{"formula": "GaAs(110), with one OH on each top Ga and one H on each top As", "case": "etch step *Ga + *AsH + HF(g) + NH3(g) → *Ga-F + *AsH-H + NH3(g) (HF splitting its H-F bond over Ga and AsH, with NH3 as the proton's relay), 1.35 nm² cell", "xc": "HSE06-D3(BJ)//r²SCAN+rVV10", "remark": "not checked against measurements; a better way to the gas may need less; other bonds change too; the surface is metastable, as it has a lower form", "desorption energy of the gaseous product [eV]": 0.76}
{"formula": "amorphous In-Ga-Zn oxide (In:Ga:Zn = 1:4:1)", "case": "O atom (bonded to 1 In, 2 Ga and 1 Zn; to 2 Ga and 1 Zn without the defect; 2.54 Å from the defect) at an O vacancy (charge 0; the missing O was bonded to 1 In and 2 Ga; nearest metals Ga at 1.3 Å, In at 1.9 Å, Ga at 2.0 Å, Zn at 3.3 Å and Ga at 3.4 Å)", "xc": "r2SCAN", "remark": "such values missed their lab check; a learned potential made the glass", "quadrupole coupling C_Q of ¹⁷O [MHz]": -3.54, "field-gradient asymmetry η": 0.78}